First-principles data

At the r2SCAN meta-GGA level, Al3Pd2 in P-3m1, #164 (D513 structure, in tension along [0001], other stresses relaxed) shows a separation of the palladium–aluminum neighbours most extended by the load at 0% applied tensile strain of 2.639 Å, a separation of the palladium–aluminum neighbours most extended by the load at 1% applied tensile strain of 2.671 Å, a separation of the palladium–aluminum neighbours most extended by the load at 2.5% applied tensile strain of 2.719 Å, a separation of the palladium–aluminum neighbours most extended by the load at 5% applied tensile strain of 2.803 Å, a separation of the palladium–aluminum neighbours most extended by the load at 7.5% applied tensile strain of 2.891 Å and a separation of the palladium–aluminum neighbours most extended by the load at 10% applied tensile strain of 2.984 Å.